{"compound": "HfO2 (monoclinic, (001) orientation) on SiO2 (amorphous)", "system": "O atom (bonded to 2 Si at 1.64 to 1.65 Å and 1 Hf at 2.48 Å; 1.7 Å from the defect's centre; 0.7 Å into the amorphous SiO2 from the interface) at an O vacancy (charge +2; 0.2 Å into the monoclinic HfO2 from the interface) in a stack", "method": "r²SCAN ΔSCF on HSE06 geometries", "remark": "atoms' shifts narrowly missed their lab check; one small model of the interface; includes a wider rearrangement of the stack; atoms move off their sites; the defect has rebonded away from its first site; not converged with the cell's size; includes this model's interface dipole", "O 1s binding energy shift with respect to the average peak position within the monoclinic HfO2 without the defect [eV]": 2.32}
{"compound": "non-crystalline In–Ga–Zn oxide with [In]:[Ga]:[Zn] = 5:1:3", "system": "O atom (neighbours Ga at 1.80 Å (which has 3 O), Zn at 1.91 Å (4 O), Zn at 1.96 Å (4 O); 2.73 Å from the defect) at an O vacancy holding one H (charge -1; as H on metal; the missing O was bonded to 2 In, 1 Ga and 1 Zn; nearest metals Ga at 2.0 Å, In at 2.2 Å, In at 2.2 Å, Zn at 2.3 Å and In at 3.4 Å)", "method": "HSE06 ΔSCF on r²SCAN geometries", "remark": "not checked against measurements; a learned potential made the glass; it may ionize in a larger cell; metals trap two of the electrons, and in HSE06 such forms are almost never as stable as charge +1; without the cell's charged background, about 0.2 eV higher per unit of positive charge", "O 1s BE shift vs. mean O BE of the defect-free film [eV]": -0.16}